- CaPb2AuO6 (#65), wavelength: 633, thickness: 200: PBEsol, for the best-conducting or the mean polarisation energy of the lowest plasmon for the best-conducting or the mean polarisation 1.25 eV
- Sr2PtGaGe2 (P3m1), wavelength: 633, thickness: 10: r2SCAN+rVV10, for the best-conducting or the mean polarisation (remark: above a zero of ε1 at 1.34 eV that is too damped to count) energy of the lowest plasmon for the best-conducting or the mean polarisation 12.34 eV
- Th3C2As (#164), wavelength: 633, thickness: 10: PBEsol, for the best-conducting or the mean polarisation (remark: above a zero of ε1 at 0.66 eV that is too damped to count) energy of the lowest plasmon for the best-conducting or the mean polarisation 14.65 eV
- LiMgGa (#156), wavelength: 300, thickness: 10: PBEsol, for the best-conducting or the mean polarisation energy of the lowest plasmon for the best-conducting or the mean polarisation 12.05 eV